Computed values

[r2SCAN] HgSi6O12 (space group Cmc21): theoretical band gap = 3.6 eV
[r2SCAN] Ti5N4 (space group P-1), (01-3) surface: E_vac − E_F = 3.0 eV
[r2SCAN] GaNbTi3Ge7 (space group C2): bulk modulus B = 129 GPa
[r2SCAN] Li12Na2KCsSi4O16 (space group I4/m): electronic part of the relative permittivity at the r²SCAN level = 2.63